Simulation summary

compound & symmetry & system & method & remark & electron effective mass [m0] \\
\hline
tetragonal MgCd$_2$Hg$_2$Se$_5$ & I$\bar{4}$m2, tetragonal & - & r2SCAN+rVV10+SOC & - & 0.06 \\
monoclinic BaSrBi$_2$O$_2$S$_3$ & Cm, monoclinic & - & PBEsol & doubtful & 0.43 \\
monoclinic TlScCl$_2$F$_4$ & C2/m, monoclinic & - & TASK & - & 1.41 \\
tetragonal BeCdGeO$_4$ & I$\bar{4}$, tetragonal & - & r2SCAN+D3(BJ) & - & 0.34 \\
trigonal InGaAlN$_3$ & P3m1, trigonal & - & TASK & - & 0.19 \\
orthorhombic BeHgZnSe$_3$ & Imm2, orthorhombic & - & LDA & - & 0.08 \\
monoclinic Sc$_3$Br$_2$ClI$_6$ & Cm, monoclinic & - & rVV10 & - & 3.13 \\
orthorhombic Cd$_2$ZrO$_4$ & Pbam, orthorhombic & - & r2SCAN & - & 0.29 \\
monoclinic NaPS$_2$ & C2/c, monoclinic & - & TASK & doubtful & 0.81 \\
MgCuP & P63mc & - & r2SCAN & - & 0.35 \\
Sc2LiCuO4 & R-3m & 1 + 1 superlattice & LDA & doubtful & 0.99 \\
trigonal SnMn$_2$S$_6$ & P$\bar{3}$m1, trigonal & - & r2SCAN+rVV10 & doubtful: the gap is so narrow that the bands may be inverted & 0.39 \\
cubic Sr$_2$TiPbO$_6$ & Fm$\bar{3}$m, cubic & - & mBEEF & - & 0.36 \\
tetragonal ordered Ga$_{0.2}$Al$_{0.8}$N & I$\bar{4}$, tetragonal & - & r2SCAN & doubtful & 0.38 \\
Li2LuYSe4 & P2/m & - & MGGAC & doubtful & 0.46 \\
BeHg2Zn2S5 & R3m & - & r2SCAN & - & 0.16 \\